optB88-vdW on rev-vdW-DF2 geometries predicts that an ordered monolayer of the carboxylic acid C9H18O2 (R-COOH → RCOO* + ½ H2, R = octyl) on bare Pt(111) (remark: this kind of calculation missed its lab check) has a surface coverage that minimizes the energy per molecule (out of 3.75, 4.28 and 5) of 5.00 molecules/nm².
r2SCAN+rVV10 gives (Mg, Zr)-codoped w-GaN with Mg on 8.33% and Zr on 8.33% of cation sites ((0001) film at -2% biaxial strain, one quasi-random Ga40Mg4Zr4N48 cell, lowest unconstrained path found for polarization reversal in 48 formula units) a transition-state cell volume normalized per cation site of 23.44 Å^3, a transition-state c/a ratio of 1.703 and a calculated bandgap energy (at the transition state) of 2.3 eV.
DD-PBE0 on HSE06 geometries predicts that Sr on La's site next to Y on La's site in hexagonal La2O3 [P-3m1] (charge 0, spin 1/2, about C1 symmetry, nucleus: O with 1 Y at 2.24 Å, 1 Sr at 2.45 Å, 2 La at 2.45 to 2.68 Å and 1 O at 2.49 Å, 2.49 Å from the atom with the most spin) (remark: a lower, rearranged state exists) has an isotropic ¹⁷O hyperfine constant A_iso of -42.2 MHz, a ¹⁷O anisotropic hfi parameter (A∥ − a)/2 of -60.5 MHz, a quadrupolar coupling constant χ of oxygen-17 of -7.18 MHz and a net spin within the atom's Voronoi cell of 0.387 electrons.
rev-vdW-DF2 predicts that Al(N(CH3)2)(iPr-amd) adsorbed on Al-terminated NiAl(100) (iPr-amd: N,N'-diisopropylacetamidinate) has a work function shift on adsorption at 1 adsorbate per 1.49 nm² of -0.69 eV and a highest-frequency harmonic mode of the adsorbate of 3037 cm^-1.
r2SCAN+rVV10 gives a surface O atom (bonded to H and Al, and to Al of the adsorbate; donating an H bond to O; 0.2 Å above the adsorbate-free surface's top heavy atom) beside the adsorbed product of the step O-AlMe2* + O → O-AlMe(CH2)* + OH (earlier: AlMe3 monomer binds at O-H and loses Me as CH4) on hydroxylated alpha-phase Al2O3 (0001) with 15.3 × 10¹⁴ bridging OH groups per cm² (coverage 0.73 per nm²) (remark: the product may have lower forms) an oxygen–hydrogen bond length of 0.99 Å, an oxygen–aluminum bond length of 1.89 Å, an interatomic distance of the O-Al bond (substrate to adsorbate) of 1.88 Å and a H···O hydrogen-bond length (as donor) of 1.82 Å.
ωB97M-V/SMD//B3LYP-D4 predicts that the GaCl2(H2O)-NH2 + Br2 reaction in water (Ga–N bond oxidation, cluster model of GaN) (3 further explicit waters, etchant at 1 mol/L, multistep oxidation) (remark: this method missed its lab check; the vibrations don't confirm a saddle; includes the metal's uptake of water; the metal may hold too few waters) has a free energy of the second transition state (Br–Br bond breaking) with respect to the isolated reactants at 25 °C of 56.4 kJ mol⁻¹ and a ΔG(isolated reactants → Ga–N cleavage TS4) at 25 °C of 40.3 kJ mol⁻¹.
rev-vdW-DF2 gives an ordered monolayer of the alcohol C18H38O (R-OH → RO* + ½ H2, R = octadecyl) on bare Ir(111) (remark: this kind of calculation missed its lab check) a surface coverage that minimizes the energy per molecule (out of 3.93, 4.49 and 5.24) of 3.93 molecules/nm².
r2SCAN predicts that Zn2SnO4 (P4122) doped with 3.1×10^21 cm^-3 Mo on Sn sites (25% substitution) (periodic array of neutral dopants, at the undoped r2SCAN lattice) (remark: not checked against measurements) has a mean linear eigenstrain of the cell of -0.172 %, a fractional change in the c lattice constant if the supercell were relaxed of 0.272 %, a linear strain transverse to c on releasing the cell constraint of -0.394 %, a linear lattice dilation per unit dopant density of -0.56 Å^3 and a calculated strain-induced band-gap shift (dopant lattice strain only) of 0.007 eV.
optB86b-vdW on r2SCAN geometries predicts that Ca migration by the vacancy mechanism in W [Im-3m] (on W's site, paired with a vacancy of W) (remark: the same calculation in r2SCAN missed its lab check on differences between solutes) has an Ea for diffusion, equilibrium cv of 4.70 eV and an activation energy for diffusion with a frozen-in vacancy concentration of 1.42 eV.
r2SCAN on HSE06 geometries predicts that the antimony–gold complex (Sb_Si–Au_Si) in diamond cubic elemental silicon (charge 0, spin 1, about C3v symmetry, nucleus: Si with 4 Si at 2.36 Å, 7.69 Å from the atom with the most spin, mean of 6 alike) (remark: the ground state is unsure) has a net spin within the atom's Voronoi cell of 0.015 electrons.
HSE06 on r2SCAN geometries predicts that an O atom (bonded to 3 Ga; 3.17 Å from the defect) at an O vacancy with one H 3.2 Å away (charge -1; as H on metal; the missing O was bonded to 3 Ga; the metals nearest to the vacant site are Ga at 1.6 Å, In at 1.8 Å, Ga at 2.1 Å, Ga at 3.1 Å and Ga at 3.4 Å) in amorphous In-Ga oxide (In:Ga = 1:5) (remark: such values missed their lab check; a learned potential made the glass; metals trap two of the electrons, and in HSE06 such forms are almost never as stable as charge +1) has a NQCC C_Q for ¹⁷O of 6.34 MHz.
HSE06-D3(BJ)//r2SCAN+rVV10 gives the reaction AlCl3(g) → AlCl2* + Cl* (dissociative adsorption; AlCl2 goes to the C atom and Cl to the Si atom) at two bonded surface atoms (bare Si and bare C) on otherwise H-covered 4H-SiC(11-20) (1.07 nm² cell) (remark: not checked against measurements) a relative energy of the product (non-interacting reactants taken as zero) of -3.32 eV.